Computed values

We ran LDA on tin monoselenide (SnSe) [P3m1, no. 156] (biaxial ε_∥ = +1.2%, (0001) plane) (remark: doubtful: it relaxed to a cell whose proportions differ from the given one's by over 8%; without LO-TO splitting) and found that its maximum zone-center phonon frequency (no LO-TO splitting) is 152 cm-1.

We ran r2SCAN on HfAu2Cs2Se3S [P1, no. 1] (remark: without LO-TO splitting) and found that its maximum zone-center phonon frequency (no LO-TO splitting) is 342 cm-1.